[r2SCAN+U+rVV10] CaCl6CrNa in P-31c: avg. Bader vol. (Na) = 9.5 Å^3, avg. Bader vol. (Ca) = 13.0 Å^3, avg. Bader vol. (Cr) = 9.2 Å^3, avg. Bader vol. (Cl) = 31.0 Å^3
[r2SCAN meta-GGA] AlO5ScSr2 in Ima2: principal EFG component Vzz at the Sr site = 6.30 ×10²¹ V/m², electric field gradient asymmetry η at the strontium nucleus = 0.91, modulus of the strontium nuclear quadrupole coupling e²Qq/h = 46.4 MHz, highest NQR transition frequency for Sr = 7.19 MHz, principal EFG component Vzz at the Sc site = 6.41 ×10²¹ V/m², electric field gradient asymmetry η at the scandium nucleus = 0.34
[r2SCAN meta-GGA] IrNbRh2 in P4/mmm: calculated bandgap = 0.00 eV
[r2SCAN meta-GGA] LaAu2Sn2 in I4/mmm: total DOS at the Fermi energy calculated with SOC = 0.28 per eV per atom
[r2SCAN+rVV10] AgMgSn2Te4 in P2/m: wavelength at the reflectance minimum = 520 nm, dip reflectance = 44 %
[r2SCAN meta-GGA] Fe8ScZr3 in R3m: magnetization = 0.92 T, spin polarisation at the Fermi level = 1 %
[r2SCAN meta-GGA] Ag2F8Sr in I422: bandgap (r2SCAN, SOC not included) = 1.97 eV
[r2SCAN+U] ClCuErO6Te2 in P21/c: modulus of the chlorine nuclear quadrupole coupling e²Qq/h = 5.36 MHz, highest NQR transition frequency for Cl = 3.06 MHz